According to hybrid DFT (HSE06), AuCoS2 (P2/c) has a theoretical band gap of 0.77 eV. According to HSE12, ordered Sn0.5Ge0.5Se0.125S0.125Te0.75 (P-1) has a theoretical band gap of 0.54 eV.